DFT results

Crystal  Space group  Case  Functional  Remark  Engineering tensile strain at peak stress [%]
elemental tin (Sn)  #141  β-Sn structure, uniaxial tension along [001], other stress components relaxed  r²SCAN  not checked against measurements; in r2SCAN an instability sets in before the peak  15
disilicon dinitride oxide (Si₂N₂O)  #36  sinoite-type structure with c < b < a, uniaxial tensile loading along [010], all other stress components relaxed to zero  PBEsol  not checked against measurements  30